We ran r2SCAN + SOC on hexagonal diamond Si and found that its energy separation of the spin-split valence bands is 0.00 meV, its linear-in-k valence-band spin-splitting parameter is 0.00 eV Å, its conduction-electron spin splitting is 0.00 meV and its spin-splitting coefficient αCB is 0.00 eV Å. When NaSrVO4 (sodium strontium vanadium oxide) [P21/c] is calculated with r2SCAN + SOC, the energy separation of the spin-split valence bands is 0.00 meV, the linear-in-k valence-band spin-splitting parameter is 0.00 eV Å, the conduction-electron spin splitting is 0.00 meV and the spin-splitting coefficient αCB is 0.00 eV Å.